compound; symmetry; system; functional; wavenumber of the lowest-lying optical phonon at the Brillouin zone centre (negative if imaginary) [cm⁻¹]; ⟨ε_∞⟩; long-wavelength index of refraction (isotropic average); double refraction (n_e − n_o)
Sr2AlO3H; I4mm; at 3 GPa; r²SCAN; 137.7; 3.556; 1.886; 0.026